Q: What does DD-PBE0 on HSE06 geometries give for the complex formed by a scandium substitutional on silicon and a beryllium substitutional on silicon (Sc_Si–Be_Si) in 4H-SiC (4H polytype, charge 0, spin 1/2, on the quasi-cubic site of Si and the quasi-cubic site of Si, about C1 symmetry, nucleus: C with 1 C at 1.50 Å, 2 Si at 1.90 to 1.91 Å and 1 Be at 1.91 Å, with the most spin)?
A: The carbon-13 contact hyperfine coupling is 15.4 MHz, the ¹³C anisotropic hyperfine parameter b (A∥ = a + 2b) is 23.8 MHz and the spin density integrated over the atom's Voronoi cell is 0.247 electrons.